When Zr substituting for Nb in NbOBrI2 in C2/m (1 in 6) is calculated with HSE, the theoretical width of the largest electronic gap close to E_F is 1.294 eV and the theoretical energy gap between occupied and unoccupied states is 0.000 eV.

When Co incorporated on the Pt sublattice (next to 4 Al, 4 Ni and 4 Pt) in monoclinic Al2Ni3Pt4 in C2/m, no. 12 (on 1 of 16 sublattice sites) is calculated with mBEEF (remark: doubtful: it includes the strain energy of another functional's geometry), the ΔE_sub is -0.1 eV.

We ran r2SCAN+rVV10 on Bi incorporated on the Si sublattice in orthorhombic Cu2MgSiSe4 in Pmn21, no. 31 (on 1 of 4 sublattice sites) and found that its ΔE_sub is 1.7 eV.

We ran GGA-PBEsol on Ti incorporated on the Y sublattice (site 2 of 2) in rhombohedral ZrY2CaO6 in R3, no. 146 (on 1 of 8 sublattice sites) and found that its ΔE_sub is 2.7 eV.

When a (110)-oriented surface of monoclinic AuRbSeS2 in C2/c, no. 15 (thickness t = 10.9 Å) is calculated with HSE, the theoretical electronic band gap is 2.7 eV.

When a (11-20)-oriented surface of trigonal Ni2Co3Rh in P3m1, no. 156 (thickness t = 5.1 Å) is calculated with HSE (remark: doubtful: the run may have ended in a false, metastable or unconverged electronic or spin state), the DOS near E_F (about ±0.2 eV) is 0.194 states/eV per atom, the spin polarization near the Fermi level is 36.15 % and the maximum atom-resolved spin moment is 2.240 μB.

We ran r²SCAN on a (100)-oriented surface of tetragonal CuLuAs2 in P4/nmm, no. 129 (thickness t = 3.8 Å) (remark: doubtful) and found that its work function φ is 4.4 eV.

When Nb substituting for W (next to 6 Se) in W3MoS2Se6 in Cm (1 in 6) is calculated with r2SCAN+D3(BJ), the ΔE_sub is -0.9 eV.